DFT results

formula & symmetry & system & method & remark & result \\
\hline
Mg2Mo3O8 & P63mc & interstitial Mg, in the growth that favours it most & r²SCAN with HSE06 band edges & further charges may be stable & E_form (E_F at midgap) 0.78 eV \\
Y4Fe3B6 & C2/m & (001) surface plane, terminated by a half layer of Fe over 2 Y & r2SCAN meta-GGA & - & shift of the outer Fe atoms toward the vacuum, relative to the slab midplane -0.26 angstrom \\
LiNbO3-type MgTiO3 & R3c & Li on Mg's site & r²SCAN with HSE06 band edges & - & zero-phonon transition energy for electron capture by the q = 0 defect 4.18 eV; relaxation energy for electron capture in charge state 0 1.22 eV; mean energy of the phonons coupled to electron capture by a center of charge 0 60 meV; S (Huang–Rhys, lower bound) for e⁻ capture at q = 0 20.4; classical barrier for electron capture by multiphonon emission at a center of charge 0 1.80 eV; PL band maximum ħω_max for radiative capture of a CBM electron in charge state 0 2.96 eV \\
UTeSe & Pnma & (101) surface plane, terminated by Te over U & r²SCAN+rVV10 & - & work function Φ 5.00 eV \\
YScN2 & R-3m & (21-34) surface, ending in YScN2 over YScN2 & r2SCAN meta-GGA & - & surface energy γ 1.77 J/m^2 \\
BaIn2O4 & P2_1/m & Mg at the In position, site 2e at 0.84 0.25 0.89 & r²SCAN with HSE06 band edges & further charges may be stable & (0/-1) level relative to the valence band maximum 1.01 eV; (0/-1) level's depth below the conduction band minimum 2.69 eV \\
Sr5Ge2N6 & C2/c & Ge-site vacancy, in equilibrium with the phases into which the crystal would decompose & r²SCAN with HSE06 band edges & - & formation energy E_f of the defect with charge +2 for a Fermi level at the top of the valence band -0.77 eV; formation energy E_f of the defect with charge 0 for a Fermi level at the top of the valence band 2.84 eV; formation energy E_f of the defect with charge -1 for a Fermi level at the top of the valence band 4.85 eV; formation energy E_f of the defect with charge -3 for a Fermi level at the top of the valence band 9.62 eV; formation energy E_f of the defect with charge -4 for a Fermi level at the top of the valence band 11.86 eV \\
ZrRu3C & Pm-3m & (100) surface, ending in Ru2C over ZrRu & r2SCAN meta-GGA & - & work function Φ 5.02 eV \\